Computed values

| compound | system | theory | remark | result |
|---|---|---|---|---|
| amorphous SiO2 with 4.1 OH per nm² | reaction O-H* + RuO4 → O-RuO3(OH)* at a full inhibitor layer of methanesulfonic acid (bound by MeSO3H + OH* → CH3SO3* + H2O; 3.4 per nm²), 1.45 nm² cell, gas at 10 Pa | transition-state theory on rev-vdW-DF2//r²SCAN+rVV10 | not checked against measurements; one patch of a glass that a learned potential made; the product can fall back, so it assumes a further step that takes 1 s; the slab has a lower form; with estimated vibrations | lg(r_net / s⁻¹) per site, competing pathways excluded, T = 150 °C -31.7; lg(r_net / s⁻¹) per site, competing pathways excluded, T = 250 °C -27.9; lg(r_net / s⁻¹) per site, competing pathways excluded, T = 350 °C -25.4 |
| amorphous Si3N4 surface with 4.3 NH2 nm⁻² and 4.3 NH nm⁻² | reaction N-H* + MoCl5 → N-MoCl4* + HCl at a full inhibitor layer of hexafluoroacetylacetone (enol) (bound by Hhfac + NH2* → C5HO2F6* + NH3; 1.7 per nm²), less one molecule per cell,, 1.16 nm² cell, gas at 10 Pa | transition-state theory on rev-vdW-DF2//r²SCAN+rVV10 | not checked against measurements; its edge-sharing tetrahedra may be unusually reactive; one patch of a glass that a learned potential made; the slab has a lower form; with estimated vibrations | lg(r_net / s⁻¹) per site, competing pathways excluded, T = 250 °C -0.7; lg(r_net / s⁻¹) per site, competing pathways excluded, T = 400 °C -0.7; lg(r_net / s⁻¹) per site, competing pathways excluded, T = 550 °C -0.7 |
| bare W(110) | reaction [C8H20NSi]* + HfCl4 → Cl* + [C8H20NSi]HfCl3* at a full inhibitor layer of butyl(dimethylamino)dimethylsilane (bound by SiMe2(nBu)(NMe2) → SiC8H20N* + ½ H2; 2.0 per nm²), 1.48 nm² cell, gas at 10 Pa | transition-state theory on r²SCAN+rVV10 | not checked against measurements; from a constrained structure, not a true saddle; the product can fall back, so it assumes a further step that takes 1 s; with estimated vibrations | lg(r_net / s⁻¹) per site, competing pathways excluded, T = 150 °C -19.4; lg(r_net / s⁻¹) per site, competing pathways excluded, T = 250 °C -18.4; lg(r_net / s⁻¹) per site, competing pathways excluded, T = 350 °C -17.7 |
| Ru (0001), bare | reaction Ru(EtCp)(NC4H4) → C11H12NRu* + H* (by C-H scission; Ru(EtCp)(NC4H4) = (ethylcyclopentadienyl)(pyrrolyl)ruthenium) at a full inhibitor layer of acetic acid (bound by AcOH → C2H3O2* + ½ H2; 7.6 per nm²), less one molecule per cell,, 1.57 nm² cell, gas at 10 Pa | transition-state theory on rev-vdW-DF2//r²SCAN+rVV10 | not checked against measurements; assumes that the H is carried off; the top may be a constrained point on the way into the layer; with estimated vibrations | lg(r_net / s⁻¹) per site, competing pathways excluded, T = 150 °C -16.4; lg(r_net / s⁻¹) per site, competing pathways excluded, T = 250 °C -13.6; lg(r_net / s⁻¹) per site, competing pathways excluded, T = 350 °C -11.6 |
| hydroxylated m-ZrO2(-111) with 4.5 bridging OH/nm² | reaction [C4H9S]* + Ru(EtCp)2 → EtCp* + [C4H9S]Ru(EtCp)* (Ru(EtCp)2 = bis(ethylcyclopentadienyl)ruthenium) at a full inhibitor layer of butanethiol (bound by BuSH + OH* → C4H9S* + H2O; 3.0 per nm²), less one molecule per cell,, 1.33 nm² cell, gas at 10 Pa | transition-state theory on ωB97M-V//r²SCAN+rVV10 | not checked against measurements; from a constrained structure, not a true saddle; the product can fall back, so it assumes a further step that takes 1 s; the separated products may be too high; with estimated vibrations | lg(r_net / s⁻¹) per site, competing pathways excluded, T = 150 °C -25.8; lg(r_net / s⁻¹) per site, competing pathways excluded, T = 250 °C -23.7; lg(r_net / s⁻¹) per site, competing pathways excluded, T = 350 °C -22.3 |
| amorphous HfO2 with 6.7 OH per nm² | reaction O-H* + HfCp2Cl2 → O-Hf(C5H5)2Cl* + HCl (HfCp2Cl2 = dichlorobis(cyclopentadienyl)hafnium) at a full inhibitor layer of acetic acid (bound by AcOH + OH* → C2H3O2* + H2O; 6.7 per nm²), less one molecule per cell,, 1.19 nm² cell, gas at 10 Pa | transition-state theory on optB88-vdW//r²SCAN+rVV10 | not checked against measurements; a lower path may exist; a surface atom is drawn up, over an unknown barrier; an unconfirmed saddle; one patch of a glass that a learned potential made; with estimated vibrations | lg(r_net / s⁻¹) per site, competing pathways excluded, T = 150 °C -11.9; lg(r_net / s⁻¹) per site, competing pathways excluded, T = 250 °C -9.7; lg(r_net / s⁻¹) per site, competing pathways excluded, T = 350 °C -8.2 |
| Mo (110), bare | reaction HfCl4 → HfCl4* (between the inhibitors) at a full inhibitor layer of trimethoxy(propyl)silane (bound by Si(nPr)(OMe)3 → SiC5H13O2* + CH2O* + ½ H2; 2.0 per nm²), less one molecule per cell,, 1.54 nm² cell, gas at 10 Pa | transition-state theory on optB88-vdW//r²SCAN+rVV10 | not checked against measurements; from a constrained structure, not a true saddle; the top may be a constrained point on the way into the layer; with estimated vibrations | lg(r_net / s⁻¹) per site, competing pathways excluded, T = 150 °C -8.6; lg(r_net / s⁻¹) per site, competing pathways excluded, T = 250 °C -4.4; lg(r_net / s⁻¹) per site, competing pathways excluded, T = 350 °C -1.5 |
| pristine TiN(100) | reaction [C4H7O]* + MoF6 → F* + [C4H7O]MoF5* at a full inhibitor layer of butanal (bound by butanal → C4H7O* + ½ H2; 5.6 per nm²), less one molecule per cell,, 1.78 nm² cell, gas at 10 Pa | transition-state theory on r²SCAN+rVV10 | not checked against measurements; a lower path may exist; from a constrained structure, not a true saddle; the product can fall back, so it assumes a further step that takes 1 s; the top may be a constrained point on the way into the layer; with estimated vibrations | lg(r_net / s⁻¹) per site, competing pathways excluded, T = 250 °C -15.8; lg(r_net / s⁻¹) per site, competing pathways excluded, T = 400 °C -12.3; lg(r_net / s⁻¹) per site, competing pathways excluded, T = 550 °C -10.1 |
| amorphous Al2O3 surface with an OH density of 7.2 nm⁻² | reaction [C5H7O2]* + Hf(NMe2)4 → NMe2* + [C5H7O2]Hf(NMe2)3* (Hf(NMe2)4 = tetrakis(dimethylamido)hafnium) at a full inhibitor layer of acetylacetone (enol) (bound by Hacac + OH* → C5H7O2* + H2O; 3.6 per nm²), 1.11 nm² cell, gas at 10 Pa | transition-state theory on rev-vdW-DF2//r²SCAN+rVV10 | not checked against measurements; a higher saddle may lie on the way; from a constrained structure, not a true saddle; one patch of a glass that a learned potential made; the product can fall back, so it assumes a further step that takes 1 s; the slab has a lower form; with estimated vibrations | lg(r_net / s⁻¹) per site, competing pathways excluded, T = 150 °C -21.4; lg(r_net / s⁻¹) per site, competing pathways excluded, T = 250 °C -20.9; lg(r_net / s⁻¹) per site, competing pathways excluded, T = 350 °C -20.5 |
| hydrogen-terminated silicon (110) surface with one H atom on each topmost Si | reaction Si-H* + BCl3 → Si-BCl2* + HCl, 1.25 nm² cell, gas at 10 Pa | transition-state theory on optB88-vdW//r²SCAN+rVV10 | r2SCAN+rVV10 missed its lab check on sticking probabilities; with estimated vibrations | lg(r_net / s⁻¹) per site, competing pathways excluded, T = 150 °C -18.5; lg(r_net / s⁻¹) per site, competing pathways excluded, T = 250 °C -14.9; lg(r_net / s⁻¹) per site, competing pathways excluded, T = 350 °C -12.4; lg(r_net / s⁻¹) per site, competing pathways excluded, T = 450 °C -10.7 |
| amorphous Ta2O5 surface with an OH density of 4.7 nm⁻² | reaction O-H* + Ru(tmm)(CO)3 → O-Ru(CO)3(tmm·H)* (Ru(tmm)(CO)3 = tricarbonyl(trimethylenemethane)ruthenium) at a full inhibitor layer of butanethiol (bound by BuSH + OH* → C4H9S* + H2O; 3.1 per nm²), 1.27 nm² cell, gas at 10 Pa | transition-state theory on HSE06-D3(BJ)//r²SCAN+rVV10 | not checked against measurements; one patch of a glass that a learned potential made; the product can fall back, so it assumes a further step that takes 1 s; the slab has a lower form; with estimated vibrations | lg(r_net / s⁻¹) per site, competing pathways excluded, T = 150 °C -12.8; lg(r_net / s⁻¹) per site, competing pathways excluded, T = 250 °C -10.7; lg(r_net / s⁻¹) per site, competing pathways excluded, T = 350 °C -10.7 |
| Co (0001), bare | reaction Hf(NMe2)4 → Hf(NMe2)3* + NMe2* (Hf(NMe2)4 = tetrakis(dimethylamido)hafnium) at a full inhibitor layer of acetylacetone (enol) (bound by Hacac → C5H7O2* + ½ H2; 2.7 per nm²), less one molecule per cell,, 1.47 nm² cell, gas at 10 Pa | transition-state theory on optB88-vdW//r²SCAN+rVV10 | not checked against measurements; an unconfirmed saddle; the inhibitors move aside, over an unknown barrier; the product can fall back, so it assumes a further step that takes 1 s; with estimated vibrations | lg(r_net / s⁻¹) per site, competing pathways excluded, T = 150 °C -8.1; lg(r_net / s⁻¹) per site, competing pathways excluded, T = 250 °C -10.1; lg(r_net / s⁻¹) per site, competing pathways excluded, T = 350 °C -11.4 |
| Cu (111), bare | reaction Hf(OtBu)4 → Hf(OtBu)3* + OtBu* (Hf(OtBu)4 = tetrakis(tert-butoxo)hafnium) at a full inhibitor layer of 3-hexyne (bound by hexyne → C6H9* + ½ H2; 2.7 per nm²), less one molecule per cell,, 1.48 nm² cell, gas at 10 Pa | transition-state theory on optB88-vdW//r²SCAN+rVV10 | not checked against measurements; the inhibitors move aside, over an unknown barrier; with estimated vibrations | lg(r_net / s⁻¹) per site, competing pathways excluded, T = 150 °C -14.8; lg(r_net / s⁻¹) per site, competing pathways excluded, T = 250 °C -14.9; lg(r_net / s⁻¹) per site, competing pathways excluded, T = 350 °C -15.0 |
| pristine C54-TiSi2(001) | reaction [C4H9S]* + MoO2Cl2 → Cl* + [C4H9S]MoO2Cl at a full inhibitor layer of butanethiol (bound by BuSH → C4H9S* + H*; 5.1 per nm²), 1.57 nm² cell, gas at 10 Pa | transition-state theory on optB88-vdW//r²SCAN+rVV10 | not checked against measurements; from a constrained structure, not a true saddle; the slab has a lower form; the true top may be higher; with estimated vibrations | lg(r_net / s⁻¹) per site, competing pathways excluded, T = 250 °C -5.8; lg(r_net / s⁻¹) per site, competing pathways excluded, T = 400 °C -5.0; lg(r_net / s⁻¹) per site, competing pathways excluded, T = 550 °C -4.4 |